First-principles data

* B1 Ga2 N3 in Amm2, no. 38: DFT (LDA) (remark: doubtful: it includes the strain energy of another functional's geometry) energy of mixing ΔE_mix (reference states: BN and GaN, both in space group P6̄m2) 66.74 meV atom⁻¹